DFT results

2H-tungsten telluride in #194 was studied in DFT-r2SCAN, where its shear modulus μ equals 23 GPa and its Young's modulus E equals 54 GPa. When WTe2 (Pmn21) is measured, the Young's modulus is 149.1 GPa (monolayer). Bi6Te2S in P-3m1 was studied in r2SCAN+D4, where its shear modulus μ equals 17 GPa and its Young's modulus E equals 44 GPa. ZrZn3 in #221 was studied in DFT-r2SCAN, where its shear modulus μ equals 45 GPa and its Young's modulus E equals 119 GPa. Within DFT-r2SCAN, Mg2Ni3Pt in #63 is found to have a shear modulus μ of 59 GPa and a Young's modulus E of 154 GPa.